Calculated properties

formula	space group	system	theory	remark	result
GeSiN2O	Cc, #9	-1.5% biaxial strain in the (001) plane	DFT-LDA	doubtful	reciprocal of the direction-averaged inverse hole effective mass 2.292 m0
ordered AlP0.25As0.75	Pmm2, #25	-	r2SCAN+D3(BJ)	doubtful	reciprocal of the direction-averaged inverse hole effective mass 0.329 m0
NaLi7O4	Cm	+1% biaxial strain in the (010) plane	DFT (PBE)	doubtful	reciprocal of the direction-averaged inverse hole effective mass 2.342 m0
LaBiAl2O6	R32	-1.5% biaxial strain in the (0001) plane	DFT (PBE)	doubtful	reciprocal of the direction-averaged inverse hole effective mass 1.991 m0
matlockite-type BaFI	P4/nmm	-	PBE+D3	doubtful	reciprocal of the direction-averaged inverse hole effective mass 0.923 m0
MgSiO3 ilmenite	-	-	DFT (PBEsol)	doubtful	reciprocal of the direction-averaged inverse hole effective mass 2.267 m0
W3MoTe8	P-6m2	-2.4% uniaxial strain along [11-20]	rev-vdW-DF2	-	reciprocal of the direction-averaged inverse hole effective mass 0.534 m0; elastic strain energy 6.258 meV/atom; tension-positive uniaxial stress -3.342 GPa
LiK5Se3	P-62m, #189	-	PBE+D3	doubtful	reciprocal of the direction-averaged inverse hole effective mass 2.042 m0
AlYN2	Pm, #6	on the lattice of ScAlN2	DFT (PBE)	doubtful: the gap is so narrow that the bands may be inverted	reciprocal of the direction-averaged inverse hole effective mass 0.441 m0
Zr3Si3N8	Pm	-	WC	doubtful	reciprocal of the direction-averaged inverse hole effective mass 1.456 m0
InAl3Zn2Se8	C2, #5	-	DFT (PBEsol)	doubtful	reciprocal of the direction-averaged inverse hole effective mass 0.335 m0
anatase HfO2	-	+0.5% biaxial strain in the (001) plane	DFT-LDA	doubtful	reciprocal of the direction-averaged inverse hole effective mass 1.046 m0
Cu3TaAs2I2	Cmm2	-	DFT (PBE)	-	reciprocal of the direction-averaged inverse hole effective mass 0.508 m0
VTaCu6Se8	P-4m2, #115	+2% biaxial strain in the (001) plane	DFT (PBEsol)	-	reciprocal of the direction-averaged inverse hole effective mass 0.598 m0; elastic strain energy 4.483 meV/atom; avg. in-plane stress (+ = tension) 1.737 GPa
GeSiO4	Imm2	-	DFT (PBEsol)	doubtful	reciprocal of the direction-averaged inverse hole effective mass 2.100 m0
CsCuO2	Cmcm	-1.5% biaxial strain in the (001) plane	DFT (PBE)	doubtful	reciprocal of the direction-averaged inverse hole effective mass 3.276 m0
W3MoS4Se4	P3m1	+2.4% uniaxial strain along [1-100], other dimensions held	PBE+D3(BJ)	-	reciprocal of the direction-averaged inverse hole effective mass 0.775 m0; elastic strain energy 6.807 meV/atom; tension-positive uniaxial stress 4.916 GPa
TlI	-	sheet, +2% biaxial strain in its plane	WC	-	reciprocal of the direction-averaged inverse hole effective mass 0.395 m0
Ca3MnO4	P4/mmm	-	r2SCAN+rVV10	not the ground state	reciprocal of the direction-averaged inverse hole effective mass 0.877 m0; largest on-site spin moment 4.244 μ_B
Pb3HfTi2O9	Cmmm	-	PBE+U	doubtful	reciprocal of the direction-averaged inverse hole effective mass 0.456 m0
InSe	-	two-dimensional (2D) nanosheet, -1.5% biaxial strain in its plane	PW91	-	reciprocal of the direction-averaged inverse hole effective mass 4.630 m0
ZnK6S4	P63mc, #186	+1.5% uniaxial strain along [11-20]	DFT (PBEsol)	doubtful	reciprocal of the direction-averaged inverse hole effective mass 1.329 m0
ordered MoS0.5Se1.5	P-3m1, #164	-0.75% biaxial strain in the (0001) plane	GFN1-xTB (tight binding)	doubtful: it relaxed to a cell whose proportions differ from the given one's by over 8%	reciprocal of the direction-averaged inverse hole effective mass 1.091 m0; elastic strain energy 1.114 meV/atom; avg. in-plane stress (+ = tension) -1.230 GPa
Ti2ZrBa3O9	Pmm2, #25	at 6 GPa	r2SCAN+rVV10	doubtful	reciprocal of the direction-averaged inverse hole effective mass 1.294 m0